Crystal; Symmetry; Case; Functional; Remark; Result
carbon (C); No. 227; V_C-V_C associate, charge +1, spin 1/2, about Cs symmetry, nucleus: C with 3 C at 1.49 to 1.51 Å, with the most spin, mean of 2 alike; PBEsol on HSE06 geometries; may be spin-contaminated; "isotropic ¹³C hyperfine coupling a 92.9 MHz; axial ¹³C hyperfine coupling b (A∥ = a + 2b) 26.0 MHz; net spin on the atom (in its Voronoi cell) 0.248 electrons"
4H-silicon carbide; -; Si_i, 4H polytype, charge -1, spin 1/2, about C1 symmetry, nucleus: C with 4 Si at 1.87 to 1.92 Å, 2.66 Å from the atom with the most spin; HSE06 hybrid DFT; this charge is never the stable one; "isotropic ¹³C hyperfine coupling a 29.7 MHz; axial ¹³C hyperfine coupling b (A∥ = a + 2b) 3.52 MHz; net spin on the atom (in its Voronoi cell) 0.045 electrons; net s spin on the atom (in its PAW sphere) 0.004 electrons; net p spin on the atom (in its PAW sphere) 0.016 electrons"
β-Si3N4; P63/m; C on N's site next to C on Si's site, charge +2, spin 1/2, on the N site with 3 Si at a mean 1.73 Å, about Cs symmetry, nucleus: C with 2 N at 1.36 Å and 1 C at 1.47 Å, part of the defect, 1.47 Å from the atom with the most spin; PBEsol on HSE06 geometries; -; "isotropic ¹³C hyperfine coupling a -27.7 MHz; axial ¹³C hyperfine coupling b (A∥ = a + 2b) -1.61 MHz; net spin on the atom (in its Voronoi cell) 0.004 electrons"
silicon (Si); -; C_Si-Zn_Si associate, charge 0, spin 1, about C3v symmetry, nucleus: C with 3 Si at 1.95 Å and 1 Zn at 2.08 Å, part of the defect, 4.04 Å from the atom with the most spin; HSE06 hybrid DFT; -; "isotropic ¹³C hyperfine coupling a -3.81 MHz; axial ¹³C hyperfine coupling b (A∥ = a + 2b) -0.75 MHz; net spin on the atom (in its Voronoi cell) 0.012 electrons; net s spin on the atom (in its PAW sphere) -0.001 electrons; net p spin on the atom (in its PAW sphere) 0.006 electrons"